DFT results

1. sigma-9 (114)[1-10] symmetric tilt grain boundary in bcc Mo containing F, 1 solute atom per 0.84 nm²: PBEsol (remark: only its sign in r2SCAN was checked against measurements) Rice-Wang change in the work of separation per solute atom (negative if embrittling) (solute at its most stable site on either fracture surface) -3.06 eV